- a Si dangling bond (backed by two C and one N) near the interface of nitrided SiO2 on 4H-SiC(11-20), 0.6 Å into the 4H-SiC from interface 1, total charge 0, reaction: Si• + H2O → Si-OH + H: RPBE (remark: one path at one site in one model; an end point may not be fully relaxed; not checked against measurements) energy of the reaction-path starting point relative to the neutral dangling bond and H2O at infinite separation 0.62 eV
- isolated slab with 2 metal-atom layers built from bulk ferroelectric Pca21 ZrO2 in the (001) orientation, 27 Å² surface cell with 1 F⁻ attached to the positive face and F on 1 of the negative face's O sites, polar along [001], faces identified by polarization as cut: r2SCAN+rVV10 (remark: not checked against measurements; the film left that phase as it relaxed, and what it became depends on the search; rough, as the bare film leaves this phase) energy change ΔE on adding charges to the faces of the bare film by uptake of HF and loss of H2O (per pair, negative when favoured) -1.905 eV
- amorphous SiO2 with 4.1 OH per nm², reaction [C2H3O2]* + HfCpCl3 → Cl* + [C2H3O2]Hf(C5H5)Cl2 (HfCpCl3 = trichloro(cyclopentadienyl)hafnium) at a full inhibitor layer of acetic acid (bound by AcOH + OH* → C2H3O2* + H2O; 3.4 per nm²), less one molecule per cell,, 1.45 nm² cell, gas at 10 Pa: transition-state theory on HSE06-D3(BJ)//r2SCAN+rVV10 (remark: not checked against measurements; an unconfirmed saddle; one patch of a glass that a learned potential made; the slab has a lower form; with estimated vibrations) base-10 logarithm of the per-site net rate in s⁻¹ at 150 °C, assuming no competing reactions -3.8, base-10 logarithm of the per-site net rate in s⁻¹ at 250 °C, assuming no competing reactions -3.2, base-10 logarithm of the per-site net rate in s⁻¹ at 350 °C, assuming no competing reactions -2.8
- hydroxylated α-Al2O3(0001), with 15.3 bridging OH per nm², surface O atom (bonded to H and 2 Al, and to Hf of the adsorbate; donating 2 H bonds to O; 0.2 Å above the adsorbate-free surface's top heavy atom) beside intact adsorbed Hf(OEt)4, coverage 0.73 per nm²: HSE06 ΔSCF on r2SCAN+rVV10 geometries (remark: its lab check passed, but had no case like this) O 1s core-level binding energy (CLBE, from the surface's pre-adsorption vacuum level, aligned to one measured peak) 536.03 eV, ΔEB(O 1s) relative to the substrate line 1.87 eV
- dimerized Si0.5Ge0.5(100) with OH at the Si end and H at the Ge end of each dimer, on alternating sides of the row, etch step (*Ge)(*GeH)(*Si)Si(OH) + HF(g) → (*GeH)(*Si)SiF(OH) + *GeH (HF breaking the Si-Ge back bond), Si site with initial bond lengths Si–O 1.66 Å, Si–Si 2.36 Å, Si–Ge 2.39 and 2.47 Å, cleavage of the 2.39 Å bond, 1.22 nm² surface cell: r2SCAN+rVV10 (remark: one random arrangement of the alloy) interatomic distance between the newly bonded Si and F atoms in the product 1.61 Å, interatomic distance between the newly bonded Ge and H atoms in the product 1.54 Å
- bare Cu(111) surface, tetrakis(dimethylamido)hafnium adsorbed on a full inhibitor layer of acetylacetone (enol) (bound by Hacac → C5H7O2* + ½ H2; 2.7 per nm²), less one molecule per cell,, A = 1.48 nm² per cell: transition-state theory on optB88-vdW//r2SCAN+rVV10 (remark: not checked against measurements; the inhibitors move aside, over an unknown barrier; with estimated vibrations) Arrhenius activation energy of molecular desorption at 250 °C 1.10 eV, decadic logarithm of the molecular desorption rate constant in s⁻¹ at 150 °C 9.2, decadic logarithm of the molecular desorption rate constant in s⁻¹ at 250 °C 11.7
- dissociative electron attachment to gas-phase CrCl3 yielding Cl⁻ and CrCl2: r2SCAN-D4//ωB97X-D3(BJ) (remark: not checked against measurements) thermochemical threshold at 0 K -0.28 eV
- monoclinic HfO2 (space group P21/c), interstitial Co, net spin 2 μB at charge +3 and 1 μB at charge +2: hybrid DFT (HSE06) generalized coordinate change ΔQ, charge states +3/+2 1.87 amu^½ Å, max. atomic displacement, +3/+2 0.06 Å
- interstitial boron at the commensurate Ru(0001)/Al3Sc(111) interface, one solute per 0.87 nm² of interface, lattice-matched at 3:13 surface cells with a 16.1° twist, mismatch strain of 2.7% and 2.7% taken up by Ru: DFT (r2SCAN) (remark: not checked against measurements; an idealized interface, with no sites tried inside the Ru; the conductor would break within itself first) free-surface segregation energy from an interstitial site in bulk Al3Sc (negative if bound) (solute on the Ru fracture surface) -1.97 eV
- tetraboron carbide (B4C) (space group Cm, no. 8), interstitial molybdenum (Mo(i)): DFT (r2SCAN) Mo–B nearest-neighbour bond length for charge +2 1.94 Å, Mo–B nearest-neighbour bond length for charge +1 1.94 Å, Mo–B nearest-neighbour bond length for charge 0 1.95 Å, Mo–B nearest-neighbour bond length for charge -1 1.97 Å, Mo–B nearest-neighbour bond length for charge -2 1.97 Å
- gaseous HfOCl2, name: dichlorooxohafnium: ωB97M-V without VV10//ωB97X-D3(BJ) (remark: not checked against measurements) mean static electronic polarizability ⟨α⟩ 9.88 Å^3
- β-Si3N4(0001) with NH2 and NH coverages of 6.0 and 6.0 nm⁻², band of the antisymmetric N-H stretch of hydrogen-bonded NH2 bonded to Si (the lower in wavenumber of 2 such; 3 modes per cell) at the reacting site after the step N-MoF5* + NH3 → N-MoF4(NH2)* + HF (earlier: MoF6 binds at N-H and loses F as HF; one surface proton had also moved), in-plane cell area of 1.5 nm²: r2SCAN+rVV10 (remark: such values missed their lab check in r2SCAN+rVV10; the product may have lower forms) lowest harmonic frequency in the band 3563 cm^-1, upper end of the band's harmonic frequency range 3579 cm^-1
- C49 zirconium disilicide, DFT-r2SCAN optimised structure, c0 < a0 < b0: DFT (r2SCAN) G/A (ballistic) across (001) 0.372 ×10¹⁵ S/m², G/A (ballistic) across (100) 0.329 ×10¹⁵ S/m², G/A (ballistic) across (010) 0.208 ×10¹⁵ S/m², G/A (ballistic) across (110) 0.325 ×10¹⁵ S/m², G/A (ballistic) across (101) 0.343 ×10¹⁵ S/m², G/A (ballistic) across (011) 0.367 ×10¹⁵ S/m²
- low-density amorphous structure of InGaZnO4 at 4.75 grams per cubic centimetre, O atom (bonded to 3 In; 3.14 Å from the defect) at an O vacancy (charge +2; the missing O was bonded to 2 In and 1 Zn; nearest metals In at 2.2 Å, Zn at 2.3 Å, In at 2.4 Å, Ga at 3.2 Å and In at 3.5 Å): LAK on r2SCAN geometries (remark: such values missed their lab check; a learned potential made the glass; includes a lasting rearrangement of the glass) ¹⁷O C_Q 5.27 MHz
- the reaction WOCl3* → WCl3* + O* on Si-terminated tetragonal WSi2(112): harmonic transition-state theory on r2SCAN+rVV10//rev-vdW-DF2 (remark: the same calculation in rev-vdW-DF2 missed its lab check on barriers; the surface itself rearranges; the saddle has no imaginary mode on a rigid slab; further bonds break past the saddle) log10(kf/s⁻¹) at 200 °C 11.6, log10(kf/s⁻¹) at 300 °C 11.9, log10(kf/s⁻¹) at 400 °C 12.0, log10 kb (s⁻¹ per site, unit coverages) at 300 °C 0.7
- gallium(III) arsenide (GaAs), antimony incorporated on the gallium sublattice (SbGa), neutral defects, 1 × 10²⁰ cm⁻³, 300 K, RTA: HSE06 (partly with r2SCAN force constants) + T-matrix and Boltzmann transport (remark: the same calculation in r2SCAN missed its lab check; rough, as its electronic state depends on the k-points; the force constants are rough) phonon frequency at 50% cumulative lattice thermal conductivity 2.7 THz, phonon mean free path (MFP) at which cumulative κ reaches 50% of the total 62 nm
- gas-phase SnH2 fragmenting into SnH and atomic hydrogen: CCSD(T)//ωB97X-D3(BJ) (remark: not checked against measurements) bond dissociation energy (BDE) at 0 K 2.58 eV
- elementary step CH2CHCHC* + O* → CHCHCHC* + OH* on Ru(10-11): RPBE//rev-vdW-DF2 (remark: a lower path, on which other bonds change too, may exist) reaction barrier referenced to the separately adsorbed reactants 1.61 eV
- organosilicate glass (SiCOH) with two methyl groups to three Si (modelled as Si27C18O45H54), one CH4 molecule, at one cell's bottleneck, centred 1.69 Å from the nearest atom of the undisturbed glass, closest contact H to H 2.03 Å: r2SCAN on r2SCAN+rVV10 geometries (remark: not checked against measurements; the glass is a bond-switching model) overall permeation barrier along the optimal minimum-energy path (MEP) through the glass, referenced to the isolated gas species 0.85 eV, Ea for diffusion (highest transition state on the easiest route through the glass vs. the most stable site) 0.84 eV
- a-MoO3 (4.1 OH/nm², model of Mo native oxide) vs. a-SiO2 (4.1 OH/nm²), initial uptake of Hf(NO3)4 with no inhibitor, precursor gas at 10 Pa: transition-state theory on optB88-vdW//r2SCAN+rVV10 (no better than guessing on published processes) (remark: r2SCAN+rVV10 missed its lab check on sticking probabilities; first steps on ideal surfaces, not a film's selectivity; one patch of a glass that a learned potential made; the slab has a lower form; this approach missed its lab check on selectivity) decades of uptake selectivity, oxidised Mo over SiO2, at 250 °C 2.4, decades of uptake selectivity, oxidised Mo over SiO2, at 350 °C 2.9
- cyclo[CCCHCHCH]* → CHCHCHCC* on Si-terminated PtSi(011) (b < a < c): optB88-vdW//rev-vdW-DF2 (remark: the same calculation in rev-vdW-DF2 missed its lab check) reaction barrier measured from the adsorbed reactant 2.47 eV
- La/Nb-codoped HfO2 in the antipolar Pbca phase, 12.5 cation% La and 12.5 cation% Nb, zero pressure, one Hf24La4Nb4O64 SQS: r2SCAN+rVV10 Bader charge of La (average) 2.14 e, Bader charge of Hf (average) 2.73 e, Bader charge of Nb (average) 2.86 e, Bader charge of O (average) -1.33 e
- H_O in an amorphous-HfO2 stack between W(110) electrodes carrying 6.2×10¹⁴ additional O per cm², site coordinated to 1 Hf and 2 W, 1.3 Å from the electrode's surface plane at interface 1, 8.8×10¹³ cm⁻²: DFT (r2SCAN) (remark: one site in one model; only its sign was checked against measurements) Δφbn (positive if EWF rises) -0.07 eV
- gas-phase reaction Ni(CO)4 → Ni(CO)3 + CO: CCSD(T)//PBE0-D3(BJ) (remark: the same calculation in ωB97M-V missed its lab check; the program warned about an electronic state) heat of reaction, ΔH, at 298 K 124.8 kJ/mol